Simulation summary

With LAK + Landauer transport, we obtain for the B-doped Σ3 (110) twist grain boundary of bcc W (interstitial solute, areal density 1.17 nm⁻²) (remark: the same calculation in r2SCAN missed its lab check on pure metals' clean boundaries; the functionals differ widely on the added resistance; may not be converged) a solute contribution to the specific grain boundary resistance of -0.38 fΩ m², an area-normalized resistance of 1.69 fΩ m², a ⟨R⟩, average electron reflection probability of 54.1 % and a ballistic Landauer conductance per unit area of 0.3206 ×10¹⁵ S/m².